First-principles data

Formula, Case, Functional, Remark, Result
dissociative electron attachment to gas-phase OsOCl3 yielding OsOCl2⁻ + Cl, -, r2SCAN-D4//ωB97X-D3(BJ), not checked against measurements, "E_th (thermochemical, 0 K) 0.58 eV"
"Si(100)-(2×1), with one F on each dimer atom", "one impact of a neutral 25 eV Ar atom, incident along the normal, on a line that passes 1.28 Å from F 1.5 Å above the top and 1.26 Å from Si at the top, slab at 0 K, depths below the host's highest atom, negative above it", r2SCAN molecular dynamics, "one trajectory, not a mean", potential energy gained by the system at time 245 fs 14.85 eV; potential energy gained by the system at time 410.5 fs 11.23 eV
Cl loss from SiCl3OCH(CH2N(CH3)2)(CH3)* to give SiCl2OCH(CH2N(CH3)2)(CH3)* + Cl* on the Ni-terminated (100) facet of δ-Ni2Si (axis order b < a < c), -, RPBE//rev-vdW-DF2, it probably has a faster way to split; DFT didn't follow the whole path, "activation energy from the adsorbed reactant 0.57 eV; E_a,app (from the gas-phase reactant) 0.59 eV"
HfO2 with the monoclinic P21/c structure and 6.25% cationic substitution by Si, "lattice-matched to the polar phase's (001) plane under -2% biaxial strain, own minimum-energy orientation, cation disorder from a single Hf30Si2O64 SQS", HSE06 on r2SCAN+rVV10 geometries, not checked against measurements, "highest occupied level relative to that of the polar Pca2_1 film, aligned at the anions 0.14 eV; conduction-band-minimum shift from the polar Pca21 film's value, anion-aligned -0.38 eV"
α-cristobalite SiO2(101) with 4.9 Cl per nm², "butanethiol adsorbed, 1.63 nm² cell", HSE06-D3(BJ)//r2SCAN+rVV10, not checked against measurements, "molecular E_ads, negative for exothermic adsorption -0.48 eV"
a-InGaZnO4 model prepared by cooling at 3 K/ps, "Ga atom (bonded to 5 O; 3.41 Å from the defect) at interstitial H (charge -1; as H on metal; nearest metals Zn at 1.6 Å, Zn at 1.8 Å, Ga at 2.8 Å, Ga at 3.0 Å and In at 3.1 Å)", LAK on r2SCAN geometries, such values missed their lab check; a learned potential made the glass; usually not the lowest form at this charge, C_Q(⁷¹Ga) 11.2 MHz
amorphous Al2O3 with 7.2 OH per nm², "C atom (in C2H2; bonded to H and C, and to O of the surface) of reacted C2H2 (turned into C2H3O (with OH from the slab, on Al)), coverage 0.90 per nm²", PBEsol ΔSCF on r2SCAN+rVV10 geometries, "one small patch, and a learned potential made the glass; the surface is metastable, as it has a lower form; other products may be lower", binding energy E_b of the carbon 1s level with respect to the vacuum level of the surface without adsorbates (calibrated to one measured line) 290.94 eV
gaseous Ni(OH)2, name: dihydroxonickel, binary-encounter-Bethe (BEB) theory on Hartree-Fock orbitals with an ωB97M-V threshold, not checked against measurements; Hartree-Fock's electronic state may differ from DFT's, electron-impact TICS at 12 eV 0.0458 Å²; electron-impact TICS at 15 eV 0.506 Å²; electron-impact TICS at 20 eV 1.63 Å²; electron-impact TICS at 30 eV 3.52 Å²; electron-impact TICS at 50 eV 5.43 Å²; electron-impact TICS at 70 eV 6.16 Å²
Cl replacing O in the TaN(001)/m-HfO2(001)/TaN(001) MIM stack, "2.2 Å from the outermost atomic plane of the electrode at interface 1, coordinated by 2 Hf and 1 Ta, 7.5×10¹³ cm⁻²", HSE06, one site in one model; only its sign was checked against measurements, electron injection barrier shift (positive = EWF increase) -0.31 eV
CH2CCCCH2(ads) → CH2CCCCH(ads) + H(ads) on CoSi2(110) with mixed Co/Si termination, -, rev-vdW-DF2, this method missed its lab check, "activation energy from the adsorbed reactant 0.60 eV; E_a,app (from the gas-phase reactant) -2.70 eV"
Ir interstitial in a-Ta40W35Si25, "relaxed from the largest voids, site-averaged", RPBE on r2SCAN geometries, the same calculation in r2SCAN missed its lab check; a learned potential made the glass; other atoms move most in some hops; the glass settled further at some sites; single hops understate the barrier to diffusion, lowest single-hop migration barrier 1.21 eV; E_sol at the TS of the minimum-barrier hop (vs. bulk Ir) 0.82 eV
bare TiN(100), "reaction RuCp2 → C10H9Ru* + H* (by C-H scission, with the H going to the surface's N; RuCp2 = bis(cyclopentadienyl)ruthenium) at a full inhibitor layer of pyridine (bound by pyridine → C5H4N* + ½ H2; 4.5 per nm²), less one molecule per cell,, 1.78 nm² cell", optB88-vdW//r2SCAN+rVV10, "not checked against measurements; other bonds change too; the inhibitors move aside, over an unknown barrier", E(adsorbed products) − E(separated reactants) 1.32 eV
amorphous oxide with a metal composition of In:Ga:Zn = 1:1:4, "Zn atom (neighbours O at 1.94, 1.95, 1.96 and 2.01 Å; nearest metal Zn at 2.95 Å), defect-free, melt-quenched sample 2", r2SCAN ΔSCF, not checked against measurements; a learned potential made the glass, Zn 2p XPS binding energy shift vs. the mean over Zn atoms in the defect-free film -0.16 eV
bare AlN(10-10), "band of the umbrella of CH3 bonded to Si (mixed with the umbrella of CH3 bonded to Al and Si; 2 modes per cell) at the reacting site after the step SiMe3(NMe2) → SiMe3* + NMe2*, simulation cell of 0.9 nm²", r2SCAN+rVV10, the product may have lower forms, assigned motion's contribution to the vibrational band 58 %
0.5 ML O(3-fold hollow)/Mo(110)-(2×1), "surface Mo atom (bonded to H, O and 10 Mo; 1.1 Å below the adsorbate-free surface's top heavy atom) beside intact adsorbed GeH4, surface coverage 0.89 nm⁻²", PBEsol ΔSCF on r2SCAN+rVV10 geometries, "its lab check passed, but had no case like this; at best metastable, as a reacted form is lower", "Mo 3d5/2 BE (vs. E_F, one-point calibration to experiment) 228.01 eV; Mo 3d5/2 relative binding energy (substrate line set to zero) 0.11 eV"
[GeCl5(H2O)]⁻ + Cl⁻ = [GeCl6]²⁻ + H2O (aqueous), -, ωB97M-V/C-PCM//B3LYP-D4 with no outer waters, the same calculation in ωB97M-V/SMD missed its lab check, log10 of the complex formation constant at 25 °C 1.3
gas-phase dissociation Ta(NMe2)4⁻ → Ta(NMe2)3⁻ + NMe2, -, ωB97M-V//ωB97X-D3(BJ), not checked against measurements; the ion is at best metastable, dissociation energy at 0 K 3.49 eV
O vacancy plus added NH near the interface between amorphous SiO2 and the amorphous InGaZnO4 beneath it, "z = 6.4 Å into amorphous InGaZnO4, with z = 0 at interface 1", TASK, one site in one model; the glass itself may hold the carrier; the passivant doesn't stay bonded at the defect; includes a wider rearrangement of the stack; an unsure charge correction; the same calculation in HSE06 missed its lab check, (+4/+3) charge transition level above the VBM of amorphous InGaZnO4 0.40 eV; (+3/0) charge transition level above the VBM of amorphous InGaZnO4 0.90 eV
a 2-atom Cu cluster on β-Si3N4(10-10) with 4.5 NH2 and 4.5 NH per nm², unreacted with the surface, PBEsol, the same calculation in r2SCAN+rVV10 missed its lab check; may include a change of the surface itself; an atom lies within the surface, energy of the heaped or upright form less the flat-lying form 0.22 eV
"initially bare Ge(100), with buckled dimers (p(2×2)), after adsorbing 3.1 F per nm²", "removal of one surface atom as GeF2(g), 1.28 nm² cell", RPBE//r2SCAN+rVV10, not checked against measurements; an upper bound, "minimum removal energy over the sites sampled, any ligands coming from the surface 1.76 eV"
isolated Mo_ad on Ru(0001) with a 1/4 ML S adlayer, -, r2SCAN+rVV10, the added element's arrangement is assumed, adatom–Ru bond length (shortest) at the most stable site 2.24 Å; height above the topmost atom of the clean surface at the most stable adsorption site 0.14 Å; Bader charge in the ground-state adsorption site 0.89 e; magnitude of the Hirshfeld atomic spin population N↑ − N↓ of the adatom at the minimum-energy site 0.00 μ_B
"the aqueous conversion of [Mn(C6H5N3)(H2O)5]²⁺ (octahedral, sextet, ligand bound by 1 ring N, protonated at ring N) to [Mn(C6H5N3)(H2O)6]²⁺ (pentagonal bipyramidal, sextet, ligand bound by 1 ring N, protonated at ring N)", "balanced by liquid water; ligand, in any protonation state: benzotriazole", r2SCAN-D4/SMD//B3LYP-D4 with no outer waters, not checked against measurements, standard free energy change ΔG° at 25 °C 23.1 kJ mol⁻¹
clean w-ZnO(10-10), "reaction ZnCl2(NMe3)* + NMe3(g) → ZnCl2(NMe3)2* at a top Zn atom (originally bonded to 3 O), cell area 1.34 nm²", rev-vdW-DF2//r2SCAN+rVV10, not checked against measurements; a state may be metastable, energy of reaction for ligand uptake -0.50 eV
a free-standing (111) film of 5 cation layers cut from rhombohedral (R3) HfO2, "indexed on a 5.1 × 5.1 × 5.1 Å cell, with 1 × (OH⁻ added on the positive face and H⁺ added on the negative face) per 44 Å² cell, faces named by its polarization as cut", PBEsol on r2SCAN+rVV10 geometries, not checked against measurements, total energy of the corresponding bulk phase relative to the bulk m-phase (P21/c) 192.5 meV per cation